DFT results

BaLaMnF7 (space group P-1) was studied in r2SCAN+U (remark: the magnetic order is undecided), where its maximum magnetic moment on an individual atom equals 4.16 Bohr magnetons, its Js equals 0.37 T and its E(lowest non-FM order) − E(FM) equals 0.0 meV per magnetic atom.
Within r2SCAN+U+rVV10, FeRhO2(SO4) (space group P-1) is found to have a density of 4.86 g/cm^3 and an energy relative to competing phases of 64 meV atom⁻¹.
Within hybrid DFT (HSE06), HgCoS2 (space group R3m) is found to have a theoretical band gap Eg of 1.86 eV.
vanadium(III) oxyfluoride (space group P2_12_12_1) was studied in r2SCAN+U, where its maximum magnetic moment on an individual atom equals 1.54 Bohr magnetons, its Js equals 0.77 T and its E(lowest non-FM order) − E(FM) equals 54 meV per magnetic atom.
Ta2MoC2 (space group Fddd) was studied in DFT (r2SCAN), where its formation energy equals -0.47 eV/atom.
SrCo2GeO6 (space group P6_3/m) was studied in DFT (r2SCAN), where its density equals 5.10 g/cm^3, its energy relative to competing phases equals -24 meV atom⁻¹ and its E_coh per atom equals 5.16 eV/atom.
a Ti2VGa(10-13) slab (space group P-6m2) was studied in DFT (r2SCAN), where its surface energy per unit area equals 1.97 J m-2.
The (10-12) surface of Re2FeB (space group P63/mmc) was studied in DFT (r2SCAN), where its surface energy per unit area equals 3.11 J m-2.
ordered Hg0.4Zn0.6O (space group P-3m1) was studied in r2SCAN+rVV10, where its density equals 10.01 g/cm^3, its energy relative to competing phases equals 147 meV atom⁻¹, its E_coh per atom equals 3.11 eV/atom and its Fermi-level density of states equals 0.11 per eV per atom.
Within DFT (r2SCAN), orthorhombic cobalt diselenide is found to have a maximum magnetic moment on an individual atom of 1.12 Bohr magnetons, a Js of 0.22 T, an abs((N_↑ − N_↓)/(N_↑ + N_↓)) at EF of 100 % and an E(lowest non-FM order) − E(FM) of 68 meV per magnetic atom.
Within DFT (r2SCAN), Ti6IrCu (space group Pmna) (remark: the magnetic order is undecided) is found to have a net magnetic moment μ of 0.14 μB per atom.
TcAs4 (space group P-1) was studied in hybrid DFT (HSE06), where its exothermicity of the O2 uptake reaction equals 3.91 eV per molecule and its O2 mass uptake (step 1) equals 6.0 %.
Within DFT (r2SCAN), CoPtSi (space group Pnma) is found to have a cell volume per atom of 12.8 Å3/atom.
Within r2SCAN+rVV10, HgNbSe3 (space group P2_1) (remark: the magnetic order is undecided) is found to have a maximum magnetic moment on an individual atom of 0.54 Bohr magnetons, a Js of 0.08 T, an abs((N_↑ − N_↓)/(N_↑ + N_↓)) at EF of 55 % and an E(lowest non-FM order) − E(FM) of 0.0 meV per magnetic atom.
LuVO3 perovskite was studied in DFT (r2SCAN), where its density equals 8.36 g/cm^3, its energy relative to competing phases equals -13 meV atom⁻¹ and its E_coh per atom equals 6.77 eV/atom.
Within r2SCAN+U, Cu5FeGa4Rh2O13 (space group P-6m2) (remark: the magnetic order is undecided) is found to have a net magnetic moment μ of 0.00 μB per atom.